Simulation summary

tetragonal Rb2CoNpO6 in I4/mmm, #139; HSE06; theoretical min. direct gap: 2.14 eV; theoretical energy gap including spin-orbit interaction: 2.05 eV
Na2Zr4(AsO4)3(PO4)3 in R32; r²SCAN; number of 4d electrons per zirconium atom in filled states: 1.7; occupied Zr 4d band center relative to the valence band maximum: -3.67 eV; number of 4s electrons per arsenic atom in filled states: 0.5; occupied As 4s band center relative to the valence band maximum: -8.46 eV; number of 4p electrons per arsenic atom in filled states: 1.1; occupied As 4p band center relative to the valence band maximum: -4.74 eV
monoclinic Ag2HgSiTeS3 in Cm, #8; r2SCAN+rVV10; valence-band separation Ev1 − Ev2: 0.66 eV
rhombohedral Tl2PbTe2 in R-3m, #166; r²SCAN; r2SCAN band gap without spin-orbit coupling: 0.66 eV
YInGa2I6 in R3; r2SCAN+rVV10; number of 4d electrons per yttrium atom in filled states: 1.8; number of 5s electrons per indium atom in filled states: 1.9; occupied In 5s band center relative to the valence band maximum: -3.19 eV; number of 5p electrons per indium atom in filled states: 0.9; number of 4s electrons per gallium atom in filled states: 1.9; occupied Ga 4s band center relative to the valence band maximum: -3.83 eV
trigonal MnPdRhO6 in P-31c, #163; r²SCAN; number of 2p electrons per oxygen atom in filled states: 4.8; occupied O 2p band center relative to the Fermi level: -4.08 eV
triclinic CoAuF6 in P-1, #2; HSE06; theoretical VBM–CBM gap: 3.34 eV
Sr2FeAl3O8 in P21; r2SCAN+U; cell volume per atom: 14.1 Å³/atom